Computed values

Within DFT-HSE06, Ca$_2$ZnSn in Fm$\bar{3}$m is found to have a ΔH$_f$ of -0.51 eV/atom.
Within DFT-PBEsol, trisilver phosphate in Pnma is found to have a ΔH$_f$ of -1.06 eV/atom. As measured, Ag3PO4 (P-43n) has a formation enthalpy of -1005 kJ/mol (298 K).
Zr$_2$FeCoNi$_2$GaAl in Pmm2 was studied in DFT-r2SCAN, where its ΔH$_f$ equals -0.46 eV/atom.
EuAuZn2Ge in I4mm was studied in DFT-r2SCAN, where its ΔH$_f$ equals -0.57 eV/atom.
Within rev-vdW-DF2, NbTiSnS$_6$ in P3m1 is found to have a ΔH$_f$ of -1.02 eV/atom.
Within rev-vdW-DF2, ScSe$_3$ in Cmcm is found to have a ΔH$_f$ of -1.06 eV/atom.
Within PET-OMat-S (machine-learned potential), Cr$_4$AlN$_3$ in P6$_3$/mmc is found to have a ΔH$_f$ of -0.41 eV/atom.
Within r²SCAN+rVV10, Cs$_2$SnClBr$_5$ in I4mm is found to have a ΔH$_f$ of -1.70 eV/atom.
HfTi$_2$Ga$_4$ in Immm was studied in MACE-MPA-0 (machine-learned potential), where its ΔH$_f$ equals -0.42 eV/atom.
Within DFT-HSE06, AgCu$_2$SbSe$_4$ in I$\bar{4}$2m is found to have a ΔH$_f$ of -0.26 eV/atom.
Within r²SCAN+rVV10, HfMoS$_2$Te$_2$ in P$\bar{6}$m2 is found to have a ΔH$_f$ of -0.70 eV/atom.
Within DFT-r2SCAN, Au$_2$CuIn in P4/mmm is found to have a ΔH$_f$ of -0.10 eV/atom.
TaNb$_2$WTe$_8$ in Imm2 was studied in DFT-HSE06 (remark: doubtful: it includes the strain energy of another functional's geometry), where its ΔH$_f$ equals -0.38 eV/atom.
Within DFT-PBEsol, Ba$_4$Sb$_2$S in I4/mmm is found to have a ΔH$_f$ of -1.25 eV/atom.
Within DFT-PBEsol, Ti$_2$CoIrGe$_2$ in Pmc2$_1$ is found to have a ΔH$_f$ of -0.72 eV/atom.
CaSiOSe$_2$ in P2$_1$2$_1$2$_1$ was studied in SevenNet-0 (machine-learned potential), where its ΔH$_f$ equals -1.73 eV/atom.